## N2 adsorbed on Ir(111) precovered with 1.9 hfac per nm², 1.61 nm² cell, hfac: hexafluoroacetylacetonate
rev-vdW-DF2 results
shortest N-Ir distance (adsorbate N, surface Ir): 1.94 Å
length of the N–N bond in the adsorbed state: 1.12 Å